Task: estimate the revTPSS result for Pd3P (space group Pnma, orthorhombic) (+0.8% uniaxial strain along [010]).
Answer: DOS within ~0.4 eV of E_F 0.385 states/eV per atom

Q: What does optB88-vdW give for GePtS2Se2 (space group P3m1) (-3% biaxial strain in the (0001) plane) (remark: doubtful: the average over energy may be far from the value at the Fermi level itself, and can even change the other way)?
A: The DOS within ~0.4 eV of E_F is 0.172 states/eV per atom.

Task: estimate the PW91 result for Cu9NiPt2 (space group P4/mmm, tetragonal) (-3% biaxial strain in the (110) plane, other dimensions held) (remark: doubtful).
Answer: DOS within ~0.4 eV of E_F 0.438 states/eV per atom

Task: estimate the PBEsol result for Nb2CN (space group Imma).
Answer: DOS within ~0.4 eV of E_F 0.373 states/eV per atom

Task: estimate the LDA result for TaTi2SnSe8 (space group P2/m) (+3.38% shear strain between [100] and [010]).
Answer: DOS within ~0.4 eV of E_F 0.386 states/eV per atom

Q: What does PBE give for TaZr2HfN4 (space group P3m1, trigonal) (-0.5% biaxial strain in the (0001) plane)?
A: The DOS within ~0.4 eV of E_F is 0.328 states/eV per atom, the strain-induced change in total energy is 1.127 meV/atom and the direction-averaged in-plane stress σ_ip (positive for tension) is -2.927 GPa.

Q: What does PBE give for La438 (space group I4/mmm, tetragonal) (+2% biaxial strain in the (001) plane, other dimensions held) (remark: doubtful)?
A: The DOS within ~0.4 eV of E_F is 0.292 states/eV per atom.

Q: What does SCAN give for Cu3Ba2LuO6 (space group P4/mmm, tetragonal) (+0.8% uniaxial strain along [001]) (remark: doubtful)?
A: The DOS within ~0.4 eV of E_F is 0.225 states/eV per atom.

Task: estimate the PBE result for Cr4O5 (space group Cmcm) (remark: doubtful: the average over energy may be far from the value at the Fermi level itself, and can even change the other way).
Answer: DOS within ~0.4 eV of E_F 0.339 states/eV per atom and spin polarisation in the vicinity of the Fermi level 41.06 %

Q: What does LDA+SOC give for Sn8Ag5Au3 (space group Pm, monoclinic)?
A: The DOS within ~0.4 eV of E_F is 0.349 states/eV per atom.

Q: What does LDA give for tin antimonide (space group P-6m2, hexagonal)?
A: The DOS within ~0.4 eV of E_F is 0.544 states/eV per atom.

Q: What does PBE+D3(BJ) give for W3NbS2Se6 (space group Pm, monoclinic)?
A: The DOS within ~0.4 eV of E_F is 0.259 states/eV per atom.